CaY2Te2Br4 (C2/m); r2SCAN+rVV10; E_f: -2.00 eV per atom
Eu3MgSi2O8 (P-3); r²SCAN; crystallographic density Dx: 6.22 g cm⁻³; energy above the convex hull of competing phases: 8 meV/atom; cohesive energy Ec: 6.07 eV per atom
RbK3Nb3SbO12 (Cm); PBE0; magnetic moment per atom: 0.00 μ_B/atom
D019 SnMg3; r²SCAN; crystallographic density Dx: 3.59 g cm⁻³; energy above the convex hull of competing phases: 83 meV/atom; cohesive energy Ec: 2.21 eV per atom; Fermi-level density of states: 0.45 per eV per atom
CrB-type niobium monoboride; r²SCAN; magnetic moment per atom: 0.00 μ_B/atom
MgCu4P2 (P42/mnm); r²SCAN; bulk modulus: 116 GPa
MgGa2Br8 (I-4m2); r2SCAN+rVV10; volume per atom: 32.1 A^3/atom
La-Lu-In compound La6LuIn (Fm-3m); r²SCAN; E_f: -0.16 eV per atom
lithium barium rhodium fluoride (LiBaRhF6) (P312); r²SCAN (remark: without LO-TO splitting); highest-frequency Γ mode without LO–TO splitting: 545 cm^-1
calcium rhodium phosphide (CaRh6P4) (P-6m2); r²SCAN; crystallographic density Dx: 8.37 g cm⁻³; cohesive energy Ec: 5.31 eV per atom; Fermi-level density of states: 0.474 per eV per atom
RbBrF6 (rubidium hexafluorobromate) (R-3m); r²SCAN; crystallographic density Dx: 3.52 g cm⁻³; energy above the convex hull of competing phases: -60 meV/atom; cohesive energy Ec: 2.49 eV per atom
CsLiMoO4 (cesium lithium molybdate) (P3); r2SCAN+U; ⁷Li QCC: 0.383 MHz
lithium nickel oxide (LiNi3O4) (Pm-3m); a learned potential, quasi-harmonic to first order, on a structure that the potential relaxed and DFT didn't; average linear thermal expansion coefficient at room temperature (machine-learning potential): 11.4 ppm/°C; MLIP-predicted mean CLTE, 300 K to 1000 K: 13.4 ppm/°C; thermodynamic Grüneisen parameter at room temperature computed with a machine-learned interatomic potential: 1.67; thermal pressure coefficient at room temperature from a machine-learning potential: 6.58 MPa/K; linear thermal expansion coefficient along the a axis at room temperature from a machine-learning potential: 11.4 ppm/°C; MLIP-predicted axial thermal expansion coefficient αb at room temperature: 11.4 ppm/°C
Ca3N (P63/mcm); r²SCAN; E_f: -0.65 eV per atom
Cs2H6TeO6Cl2 (P21/c); r²SCAN; volume per atom: 15.6 A^3/atom
barium molybdenum oxide (Ba2MoO5) (P4mm); HSE; calculated minimum direct energy gap: 3.99 eV